Simulation summary

- Ca4GeTe2S3 (C2), -0.8% uniaxial strain along [100]: DFT-HSE06 unit-cell parameter a 13.14 Å, lattice parameter b 6.067 Å, unit cell dimension c 9.338 Å, calculated density 3.647 g/cm^3, mean distance to the closest neighbouring atom 2.766 Å, d_min(S–first shell) 2.395 Å